Calculated properties

We ran LDA on Au₂FeMn₃C₂ [Pm] and found that its magnetic moment per atom is 1.14 μB per atom.

When InCdCrF₆ [P312] is calculated with r2SCAN, the magnetic moment per atom is 0.33 μB per atom.

When Ba2MnTeO6 [Fm-3m] is calculated with LDA+U (remark: not the ground state), the magnetic moment per atom is 0.50 μB per atom.

We ran r2SCAN on CrCaF₆ [R3̄] and found that its magnetic moment per atom is 0.25 μB per atom.

When Ir₂Mn [Cmmm] (uniaxial strain ∥ [010]: +3.6%, transverse dimensions constant) is calculated with r2SCAN+rVV10, the magnetic moment per atom is 0.94 μB per atom.

When Co₅W [P6̄2m] (keeping the CuCo₅ lattice) is calculated with r2SCAN, the magnetic moment per atom is 0.97 μB per atom.

We ran PBEsol+SOC on Au₂Ni₄MnMgN₂ [I4/mmm] ((100) plane strained biaxially by -3%) (remark: not the ground state) and found that its magnetic moment per atom is 0.35 μB per atom.

We ran LDA on PdPt₂Ni [P4/mmm] and found that its magnetic moment per atom is 0.00 μB per atom.

When MnVZr₂ [R3̄m] is calculated with r2SCAN, the magnetic moment per atom is 0.78 μB per atom.

We ran optB88-vdW on FeRuPt2 [P4/mmm] and found that its magnetic moment per atom is 0.89 μB per atom.

When Er₂Ba₂O₅ [C2/m] ((010) plane strained biaxially by +0.75%) is calculated with PBEsol, the magnetic moment per atom is 0.67 μB per atom.

When unstrained AlMnGe (Cu2Sb type, P4/nmm) is measured, the saturation moment per atom is 0.567 μB (spontaneous moment). When Cu2Sb-type AlMnGe [P4/nmm] (+2% biaxial (110) strain at constant perpendicular cell length) is calculated with r2SCAN, the magnetic moment per atom is 0.83 μB per atom.